Computed values

HfI4 adsorbed on Cu2O(100) with 5.6 bridging OH/nm² (model of native copper oxide) (cell footprint 1.43 nm², gas pressure set to 10 Pa) was studied in transition-state theory on optB88-vdW//r2SCAN+rVV10 (remark: not checked against measurements; includes a rearrangement of the surface), where its log10 of the equilibrium fractional coverage by the intact molecule at 250 °C, ignoring reactions equals 0.0. Mo(CO)6 adsorbed on a full inhibitor layer of methanesulfonic acid (bound by MeSO3H → CH3SO3* + ½ H2; 6.1 per nm²), less one molecule per cell, on W (110), bare (cell footprint 1.48 nm², gas pressure set to 10 Pa) was studied in transition-state theory on rev-vdW-DF2//r2SCAN+rVV10 (remark: not checked against measurements; the reference layer relaxed to a lower form; with estimated vibrations), where its log10 of the equilibrium fractional coverage by the intact molecule at 250 °C, ignoring reactions equals -10.3. Dichlorobis(cyclopentadienyl)hafnium adsorbed on a full inhibitor layer of butanethiol (bound by BuSH → C4H9S* + ½ H2; 5.7 per nm²), less one molecule per cell, on bare Ru(0001) (1.57 nm² cell, gas at 10 Pa) was studied in transition-state theory on r2SCAN+rVV10 (remark: not checked against measurements; with estimated vibrations), where its log10 of the equilibrium fractional coverage by the intact molecule at 250 °C, ignoring reactions equals -8.8. Tetrakis(dimethylamido)hafnium adsorbed on a full inhibitor layer of pyridine (bound by pyridine → C5H4N* + H*; 3.8 per nm²) on bare C54-phase TiSi2(001) (cell footprint 1.57 nm², gas pressure set to 10 Pa) was studied in transition-state theory on r2SCAN+rVV10 (remark: not checked against measurements; the slab has a lower form; with estimated vibrations), where its log10 of the equilibrium fractional coverage by the intact molecule at 250 °C, ignoring reactions equals -8.9. Bis(cyclopentadienyl)dimethylhafnium adsorbed on a full inhibitor layer of acetic acid (bound by AcOH + NH2* → C2H3O2* + NH3; 4.3 per nm²), less one molecule per cell, on amorphous Si3N4 with 4.3 NH2 and 4.3 NH per 100 Å² of surface (cell footprint 1.16 nm², gas pressure set to 10 Pa) was studied in transition-state theory on optB88-vdW//r2SCAN+rVV10 (remark: not checked against measurements; one patch of a glass that a learned potential made; the slab has a lower form; with estimated vibrations), where its log10 of the equilibrium fractional coverage by the intact molecule at 250 °C, ignoring reactions equals -3.9. Within transition-state theory on ωB97M-V//r2SCAN+rVV10, (cyclopentadienyl)tris(dimethylamido)hafnium adsorbed on a full inhibitor layer of acetic acid (bound by AcOH + OH* → C2H3O2* + H2O; 3.4 per nm²), less one molecule per cell, on a-SiO2 with an OH site density of 4.1 sites/nm² (cell footprint 1.45 nm², gas pressure set to 10 Pa) (remark: not checked against measurements; one patch of a glass that a learned potential made; the slab has a lower form; with estimated vibrations) is found to have a log10 of the equilibrium fractional coverage by the intact molecule at 250 °C, ignoring reactions of -6.3. Within transition-state theory on r2SCAN+rVV10, butanoic acid adsorbed on Mo (110), bare (cell footprint 1.12 nm², gas pressure set to 10 Pa) is found to have a log10 of the equilibrium fractional coverage by the intact molecule at 250 °C, ignoring reactions of 0.0. Within transition-state theory on optB88-vdW//r2SCAN+rVV10, MoF6 adsorbed on a full inhibitor layer of ethanol (bound by EtOH + OH* → C2H5O* + H2O; 5.4 per nm²), less one molecule per cell, on a-Al2O3 with an OH site density of 7.2 sites/nm² (cell footprint 1.11 nm², gas pressure set to 10 Pa) (remark: not checked against measurements; one patch of a glass that a learned potential made; the slab has a lower form; with estimated vibrations) is found to have a log10 of the equilibrium fractional coverage by the intact molecule at 400 °C, ignoring reactions of -7.6. MoCl5 adsorbed on a full inhibitor layer of ethanol (bound by EtOH + OH* → C2H5O* + H2O; 3.4 per nm²) on amorphous MoO3 slab with a surface OH density of 4.1 per nm², modeling the native oxide on molybdenum (cell footprint 1.46 nm², gas pressure set to 10 Pa) was studied in transition-state theory on HSE06-D3(BJ)//r2SCAN+rVV10 (remark: not checked against measurements; one patch of a glass that a learned potential made; with estimated vibrations), where its log10 of the equilibrium fractional coverage by the intact molecule at 400 °C, ignoring reactions equals -4.6. MoO2Cl2 adsorbed on a full inhibitor layer of acetylacetone (enol) (bound by Hacac → C5H7O2* + ½ H2; 2.7 per nm²) on bare Cu(111) (1.48 nm² cell, gas at 10 Pa) was studied in transition-state theory on rev-vdW-DF2//r2SCAN+rVV10 (remark: not checked against measurements; the adsorbed precursor is ionized, so this holds only at about one per cell; with estimated vibrations), where its log10 of the equilibrium fractional coverage by the intact molecule at 400 °C, ignoring reactions equals -9.2. Within transition-state theory on rev-vdW-DF2//r2SCAN+rVV10, tricarbonyl(trimethylenemethane)ruthenium adsorbed on a full inhibitor layer of (dimethylamino)trimethylsilane (bound by SiMe3(NMe2) + H* → SiC3H9* + C2H7N; 3.9 per nm²) on a-Ta2O5 with an OH site density of 4.7 sites/nm² (cell footprint 1.27 nm², gas pressure set to 10 Pa) (remark: not checked against measurements; one patch of a glass that a learned potential made; the slab has a lower form; with estimated vibrations) is found to have a log10 of the equilibrium fractional coverage by the intact molecule at 250 °C, ignoring reactions of -9.8. Bis(cyclopentadienyl)dimethylhafnium adsorbed on a full inhibitor layer of trimethoxy(propyl)silane (bound by Si(nPr)(OMe)3 + H* → SiC5H13O2* + CH4O; 2.5 per nm²) on a-HfO2 with an OH site density of 6.7 sites/nm² (cell footprint 1.19 nm², gas pressure set to 10 Pa) was studied in transition-state theory on ωB97M-V//r2SCAN+rVV10 (remark: not checked against measurements; one patch of a glass that a learned potential made; with estimated vibrations), where its log10 of the equilibrium fractional coverage by the intact molecule at 250 °C, ignoring reactions equals -7.2. Bis(tert-butylimido)bis(dimethylamido)molybdenum adsorbed on a full inhibitor layer of butanal (bound by butanal → C4H7O* + ½ H2; 5.6 per nm²), less one molecule per cell, on bare TiN(100) surface (cell footprint 1.78 nm², gas pressure set to 10 Pa) was studied in transition-state theory on optB88-vdW//r2SCAN+rVV10 (remark: not checked against measurements; with estimated vibrations), where its log10 of the equilibrium fractional coverage by the intact molecule at 250 °C, ignoring reactions equals -6.3. Within transition-state theory on rev-vdW-DF2//r2SCAN+rVV10, (dimethylamino)trimethylsilane adsorbed on CoSi2(111) terminating in a Si-Co-Si sandwich layer, without adsorbates (cell footprint 1.10 nm², gas pressure set to 10 Pa) (remark: not checked against measurements) is found to have a log10 of the equilibrium fractional coverage by the intact molecule at 250 °C, ignoring reactions of -7.2. MoO2Cl2 adsorbed on a full inhibitor layer of acetylacetone (enol) (bound by Hacac + OH* → C5H7O2* + H2O; 3.0 per nm²), less one molecule per cell, on hydroxylated monoclinic ZrO2(-111), with 4.5 bridging OH per nm² (1.33 nm² cell, gas at 10 Pa) was studied in transition-state theory on ωB97M-V//r2SCAN+rVV10 (remark: not checked against measurements; the reference layer relaxed to a lower form; with estimated vibrations), where its log10 of the equilibrium fractional coverage by the intact molecule at 400 °C, ignoring reactions equals -3.5. SiH4 adsorbed on Si(110) covered by a monolayer of hydrogen (one atom bound to each uppermost Si) (cell footprint 1.25 nm², gas pressure set to 10 Pa) was studied in transition-state theory on ωB97M-V//r2SCAN+rVV10 (remark: not checked against measurements), where its log10 of the equilibrium fractional coverage by the intact molecule at 250 °C, ignoring reactions equals -8.0.